Calculated properties

* otherwise clean Ge(001)-2×1 in which the first atom's dimer partner is one P atom, reaction Cl* + H* → HCl(g) (recombinative desorption) at neighbouring atoms of two dimers in one row (Ge-Cl and Ge-H), 2.56 nm² surface cell: HSE06-D3(BJ)//r²SCAN+rVV10 (remark: not checked against measurements; its electronic state is in doubt) energy change of reaction, final state = separated products 2.11 eV, product desorption energy 0.29 eV
* SiCl₂* → SiCl* + Cl* on Co/Si-terminated CoSi₂(110): rev-vdW-DF2 (remark: this method missed its lab check) activation barrier relative to the adsorbed reactant 0.34 eV, energy of the activated complex relative to the reactant in the gas phase -1.83 eV
* rearranged hydroxylated hexagonal La₂O₃(0001) surface with OH groups, after substitution of Cl for 2.5 OH per nm², reaction OH(surface) + 1/2 Cl2(g) → Cl(surface) + 1/2 O2(g) + 1/2 H2(g), 1.20 nm² surface cell: HSE06//r²SCAN+rVV10 (remark: not checked against measurements; a rebuilt layer, which a real surface needn't reach) coverage-averaged reaction energy, 0 → this coverage 0.50 eV
* amorphous multicomponent oxide with In, Ga and Zn cations in a mole ratio of 3:1:1, O atom (bonded to 2 In and 2 Zn; 3.26 Å from the defect) at an O vacancy holding one H (charge +1; as H on metal; the missing O was bonded to 2 In, 1 Ga and 1 Zn; nearest metals Ga at 1.8 Å, Zn at 2.3 Å, In at 2.6 Å, In at 2.9 Å and In at 3.1 Å): LAK on r²SCAN geometries (remark: such values missed their lab check; a learned potential made the glass) C_Q(¹⁷O) 2.11 MHz